DFT results

Q: What does PBEsol give for triclinic Fe4Y3HoGe8O28 (P1, triclinic)?
A: The shear modulus of elasticity is 43 GPa and the modulus of elasticity in tension is 113 GPa.